Computed values

TaSbO (P2_1/c) | MACE-MPA-0 (machine-learned potential) (remark: without LO-TO splitting) | top optical phonon: 516 cm⁻¹